We ran rev-vdW-DF2//r2SCAN+rVV10 on the reaction Ru(PhEt)(Et-chd·H)* + H2 → Ru(Et-chd·H)(H2)* + PhEt on amorphous SiO2 surface with OH groups at a density of 4.1 nm⁻², following the adsorption step Ru(PhEt)(Et-chd) + O-H* → O-Ru(PhEt)(Et-chd·H)* (1.45 nm² supercell) (remark: not checked against measurements; a lower path may exist; from a constrained structure, not a true saddle; one patch of a glass that a learned potential made; the precursor's own reaction is doubtful; the slab has a lower form) and found that its activation energy E_a referenced to the adsorbed state is 2.05 eV and its E_TS relative to the separated reactants is 1.98 eV.